First-principles data

## second transition state for Si–Ge bond cleavage by aqueous F⁻ in the SiGe cluster model Si(GeH<sub>3</sub>)(OH)<sub>2</sub>-GeH<sub>3</sub>, 4 further explicit waters, etchant at 1 mol/L, associative path; at this point: Si-Ge breaks
ωB97M-V/SMD//B3LYP-D4 results
WBI of the Si–Ge bond to the leaving group: 0.32
IAO atomic charge at the Si centre: 1.49 e
partial charge on the leaving germanium from intrinsic atomic orbital analysis: -0.29 e